Calculated properties

PBEsol run on MnAu3, (0001) film, about 9 Å thick, with Pt for the outermost Au finished: calculated band gap = 0.00 eV
HSEsol run on orthorhombic Rb2PdP2 (space group Cmcm) finished: calculated band gap = 1.86 eV
HISS run on tetragonal Zn2In3 (space group P4/mbm), (101) surface plane, d_slab = 12.6 Å finished: calculated band gap = 0.00 eV
HISS run on monoclinic ordered Hf0.5Zr0.5SSe (space group Pm), two-dimensional crystal, N = 2 layers finished: calculated band gap = 1.75 eV
PBEsol run on orthorhombic PdGa3 (space group Cmcm), (100) surface plane, d_slab = 6.8 Å finished: calculated band gap = 0.00 eV
r²SCAN+rVV10 run on rhombohedral TiZn6 (space group R-3m) finished: calculated band gap = 0.00 eV
HSE12s run on Sc5AsSe5 (space group C2/m), (100) surface, 5.7 Å film finished: calculated band gap = 0.00 eV
HSE06 run on trigonal HfNbCSn (space group P-3m1) finished: calculated band gap = 0.00 eV
HSE06 run on orthorhombic ordered Sc0.5In0.5N (space group Pmma) finished: calculated band gap = 1.93 eV
BLYP run on rhombohedral Li2BaMg2Si2 (space group R-3m), (10-10) surface plane, d_slab = 6.5 Å finished: calculated band gap = 0.00 eV
HSE06 run on trigonal Mg3Ag2Ga4Al2 (space group P-3m1), (10-10) surface plane, d_slab = 7.6 Å finished: calculated band gap = 0.00 eV
HSE06 run on Ni2SnSb, (010) film, about 10 Å thick (on the ordered crystal's own axes) finished: calculated band gap = 0.00 eV
r²SCAN run on tetragonal Sc4Si2N (space group I4/mmm) finished: calculated band gap = 0.00 eV
HSEsol run on monoclinic Ba2CN2Br2 (space group C2/m) finished: calculated band gap = 4.86 eV
HSE06 run on tetragonal Pt4Pd5Ge4 (space group I4/m), (101) surface plane, d_slab = 3.7 Å finished: calculated band gap = 0.00 eV
r²SCAN run on tetragonal InAl2NP2 (space group I-4m2), (100) surface plane, d_slab = 9.4 Å finished: calculated band gap = 0.85 eV
HISS run on orthorhombic K2PdS2 (space group Immm), (100) surface plane, d_slab = 5.4 Å finished: calculated band gap = 0.00 eV
optB88-vdW run on rhombohedral Sc3CF3 (space group R-3) finished: calculated band gap = 0.00 eV
HSE06@PBE run on tetragonal CsCdBr2Cl (space group P4/mmm) finished: calculated band gap = 2.01 eV
HSE06 run on orthorhombic InGaAlP3 (space group Cmc2_1), (110) surface plane, d_slab = 11.6 Å finished: calculated band gap = 2.31 eV
LDA (VWN) run on tetragonal ordered Mg0.5Zn0.5Ag (space group P4/mmm) finished: calculated band gap = 0.00 eV
TASK run on orthorhombic ordered Mg0.25Hg0.75S0.25Te0.75 (space group Amm2) finished: calculated band gap = 0.34 eV
HISS+SOC run on trigonal Ta3MoGa2C2 (space group P3m1), (11-20) surface plane, d_slab = 6.2 Å finished: calculated band gap = 0.00 eV
HSE06 run on tetragonal Ru2NiAl3 (space group P4/mmm), (110) surface plane, d_slab = 4.2 Å finished: calculated band gap = 0.00 eV
PBEsol run on monoclinic Sn2BiSbTe5 (space group Cm) finished: calculated band gap = 0.00 eV
HSE06 run on orthorhombic Fe3N2 (space group Pnma), (100) surface plane, d_slab = 8.5 Å finished: calculated band gap = 0.00 eV
HSE06+D3(BJ) run on orthorhombic ZrW2MoSe8 (space group Pmm2) finished: calculated band gap = 0.00 eV
HSE06 run on tetragonal Hf4MnRh3 (space group P4/mmm), (110) surface plane, d_slab = 11.4 Å finished: calculated band gap = 0.00 eV
HSE06 run on ScAgTe2O8 (space group Cmmm) finished: calculated band gap = 0.84 eV
PBEsol run on hexagonal Pt2Zn4AlSi (space group P-6m2), (11-20) surface plane, d_slab = 4.2 Å finished: calculated band gap = 0.00 eV
PBEsol run on monoclinic LaBiO4 (space group C2/c), (001) surface plane, d_slab = 10.3 Å finished: calculated band gap = 0.64 eV
PBEsol run on monoclinic Li2CdGeSe3Te (space group Cm) finished: calculated band gap = 0.99 eV